rev-vdW-DF2 gives HfCp2(NH)Cl2 adsorbed on Hf/N-terminated HfN(100) a largest Hf-Cl bond length inside the adsorbate of 2.63 Å and an intra-adsorbate Hf–N bond length of 1.96 Å.